DFT results

| Formula | Symmetry | Method | net magnetization [μ_B/atom] |
|---|---|---|---|
| At6HfV | #162 | r2SCAN+rVV10 | 0.00 |